Cu₃SiTe₄ in I-42m by GGA-PBEsol → unit-cell parameter a 5.839 Å, lattice parameter c 11.76 Å, D_calc 6.037 g/cm3, mean NN distance 2.527 Å